First-principles data

1. Sn3N4 (space group P31c), O substituting for N (site 4 of 4), 1 in 16: r2SCAN a-axis lattice constant 9.132 Å, unit-cell edge length c 6.663 Å, average bond length at the dopant site (3 nearest neighbors) 2.090 Å, volume change per atom 1.456 %
2. GeSiCSn (space group R3m), (11-20) surface, 7.4 Å film: PBEsol ionisation energy 4.5 eV